Calculated properties

formula; system; functional; remark; shortest edge of the pseudocubic cell [Å]; middle edge of the pseudocubic cell [Å]; longest edge of the pseudocubic cell [Å]
monoclinic P21/c phase of ZrO2 with 3.12 cat.% Sr, a compensating O-vacancy site fraction of 1.56% and an uncompensated one of 1.56%; cell and ions relaxed to zero stress, single Zr31SrO62 SQS cell; DFT (LDA); not checked against measurements; 5.086; 5.193; 5.236
barium-doped ZrO2 in the polar Pca2_1 phase, Ba on 6.25% of cation sites with compensating V_O on 3.12% of O sites; lattice-matched to the polar phase's (111) plane under 0% biaxial strain, own minimum-energy orientation, cation disorder from a single Zr30Ba2O62 SQS; DFT (LDA); not checked against measurements; 5.008; 5.084; 5.256
antipolar orthorhombic (Pbca) Hf0.5Zr0.5O2 with Er on 6.25% of the cation sites and compensating vacancies on 1.56% of the O sites; clamped to the polar phase's (001) plane at 0% biaxial strain, in its own lowest orientation, one quasi-random Hf15Zr15Er2O63 cell; DFT (r2SCAN); not checked against measurements; 5.065; 5.094; 5.277
La/H co-doped ZrO2 (antipolar o-phase, Pbca, 6.25% La on cation sites, 3.12% H on anion sites); cell and ions relaxed to zero stress, single Zr30La2O62H2 SQS cell; r²SCAN+rVV10; not checked against measurements; 5.064; 5.121; 5.282
gallium-doped Hf0.75Zr0.25O2, antipolar orthorhombic phase (Pbca), 6.25% of cation sites doped, 1.56% of oxygen sites vacant as compensation; cell and ions relaxed to zero stress, single Hf23Zr7Ga2O63 SQS cell; DFT (LDA); not checked against measurements; 4.950; 5.007; 5.165
tetragonal (P42/nmc) HfO2 with La on 3.12% of the cation sites and H on 1.56% of the anion sites; stress-free, one quasi-random Hf31LaO63H cell; DFT (LDA); not checked against measurements; 5.022; 5.022; 5.115
Sc/P-codoped Hf0.5Zr0.5O2 in the antipolar Pbca phase, 9.38 cation% Sc and 9.38 cation% P; cell and ions relaxed to zero stress, single Hf13Zr13Sc3P3O64 SQS cell; DFT (PBEsol); not checked against measurements; 4.973; 5.080; 5.225
monoclinic (P21/c) Hf0.5Zr0.5O2 with N on 3.12% of the anion sites and compensating vacancies on 1.56% of the O sites; clamped to the polar phase's (111) plane at -2% biaxial strain, in its own lowest orientation, one quasi-random Hf16Zr16O61N2 cell; DFT (LDA); "not checked against measurements; the monoclinic phase is strongly distorted"; 5.007; 5.112; 5.282
polar orthorhombic (Pca21) ZrO2 with Ga on 12.5% of the cation sites and compensating vacancies on 3.12% of the O sites; clamped to the polar phase's (001) plane at +2% biaxial strain, in its own lowest orientation, one quasi-random Zr28Ga4O62 cell; r²SCAN+rVV10; "not checked against measurements; the best-oriented polar phase is strongly distorted"; 4.987; 5.144; 5.367
antipolar orthorhombic (Pbca) HfO2 with Ti on 6.25% of the cation sites; clamped to the polar phase's (001) plane at 0% biaxial strain, in its own lowest orientation, one quasi-random Hf30Ti2O64 cell; r²SCAN+rVV10; not checked against measurements; 4.977; 4.999; 5.222
zinc and molybdenum co-doped ZrO2, monoclinic P21/c polymorph, 6.25% and 6.25% of cation sites respectively; cell and ions relaxed to zero stress, single Zr28Zn2Mo2O64 SQS cell; r²SCAN+rVV10; not checked against measurements; 5.106; 5.211; 5.270
Ba/Mo-codoped HfO2 in the antipolar Pbca phase, 6.25 cation% Ba and 6.25 cation% Mo; cell and ions relaxed to zero stress, single Hf28Ba2Mo2O64 SQS cell; r²SCAN+rVV10; not checked against measurements; 5.047; 5.101; 5.243